DFT results

When 1T-tantalum disulphide is calculated with MN15-L, the density of states within about 0.4 eV of the Fermi energy is 0.450 states/eV per atom.